Simulation summary

DD-PBE0 predicts that N on O's site in amorphous InGaZnO4 of low density (5.53 g/cm³) (at an O site originally bonded to In at 2.13 Å, In at 2.16 Å, In at 2.22 Å, In at 2.34 Å) (remark: a learned potential made the glass; not checked against measurements, and a related check on crystals missed; a single hole may be bound too weakly; one site in one model) has an E_CBM - E(+1/0) of 1.43 eV, an E_CBM - E(0/-1) of 1.42 eV, an E(+1/0) - E_VBM of 2.06 eV and an E(0/-1) - E_VBM of 2.07 eV.